First-principles data

Within DFT (r2SCAN), tetragonal AlIr<sub>4</sub>Sc<sub>2</sub>Si<sub>3</sub> in P-4m2 is found to have a 450 nm reflectance of 49 %, a 550 nm reflectance of 46 %, a 633 nm reflectance of 51 % and a 650 nm reflectance of 50 %.

trigonal BiHgAs in P3m1 was studied in r2SCAN+rVV10, where its 450 nm reflectance equals 70 %, its 550 nm reflectance equals 69 %, its 633 nm reflectance equals 72 % and its 650 nm reflectance equals 70 %.

Within DFT (r2SCAN), orthorhombic NiMg<sub>2</sub> in Fddd is found to have a 450 nm reflectance of 66 %, a 550 nm reflectance of 56 %, a 633 nm reflectance of 55 % and a 650 nm reflectance of 56 %.

rhombohedral Zr<sub>2</sub>HfSrN<sub>4</sub> in R3m was studied in DFT (r2SCAN), where its 450 nm reflectance equals 14 %, its 550 nm reflectance equals 31 %, its 633 nm reflectance equals 73 % and its 650 nm reflectance equals 74 %.

Within DFT (r2SCAN), Ti4Ru3Pt in Pmmm is found to have a 450 nm reflectance of 58 %, a 550 nm reflectance of 54 %, a 633 nm reflectance of 54 % and a 650 nm reflectance of 53 %.

orthorhombic In<sub>2</sub>Ni<sub>2</sub>Mg<sub>7</sub> in Immm was studied in DFT (r2SCAN), where its 450 nm reflectance equals 72 %, its 550 nm reflectance equals 67 %, its 633 nm reflectance equals 65 % and its 650 nm reflectance equals 63 %.

monoclinic Pd<sub>5</sub>Ba<sub>2</sub>B<sub>4</sub> in C2/m was studied in DFT (r2SCAN), where its 450 nm reflectance equals 46 %, its 550 nm reflectance equals 43 %, its 633 nm reflectance equals 43 % and its 650 nm reflectance equals 43 %.

tetragonal GaRu<sub>4</sub>Sc<sub>3</sub> in P4/mmm was studied in DFT (r2SCAN), where its 450 nm reflectance equals 44 %, its 550 nm reflectance equals 37 %, its 633 nm reflectance equals 40 % and its 650 nm reflectance equals 42 %.

Within DFT (r2SCAN), tetragonal CoMgLa<sub>2</sub> in P4/mmm is found to have a 450 nm reflectance of 59 %, a 550 nm reflectance of 56 %, a 633 nm reflectance of 56 % and a 650 nm reflectance of 56 %.

Within DFT (r2SCAN), hexagonal CuPaGe in P-6m2 is found to have a 450 nm reflectance of 46 %, a 550 nm reflectance of 48 %, a 633 nm reflectance of 59 % and a 650 nm reflectance of 58 %.

Within r2SCAN+rVV10, trigonal IrPd<sub>2</sub>Te<sub>6</sub> in P-31m is found to have a 450 nm reflectance of 61 %, a 550 nm reflectance of 58 %, a 633 nm reflectance of 60 % and a 650 nm reflectance of 60 %.

Within DFT (r2SCAN), trigonal Al<sub>2</sub>GaNi<sub>6</sub> in P-3m1 is found to have a 450 nm reflectance of 48 %, a 550 nm reflectance of 55 %, a 633 nm reflectance of 61 % and a 650 nm reflectance of 62 %.